[r²SCAN ΔSCF] cubic O₃Y₂, Hᵢ, charge -1, atom: Y with 6 O at 2.24 to 2.39 Å and 1 H at 2.31 Å, 2.3 Å from the defect (remark: such values missed their lab check, which had only other elements): ΔEB(Y 3d) relative to the same site in the perfect lattice = -0.31 eV, Y 3d core-level binding energy shift relative to the average over Y sites in the perfect crystal = -0.34 eV, Y 3d initial-state CLS vs. the equivalent site in defect-free bulk = -0.24 eV, final-state contribution to the Y 3d core-level shift relative to the same site in the perfect crystal = -0.07 eV